V4WZr (F-43m) was studied in MACE-MPA-0 (machine-learned potential), where its formation energy equals -0.01 eV/atom.
Within LDA, SnBa6GeO2 (Fm-3m) is found to have a formation energy of -1.66 eV/atom.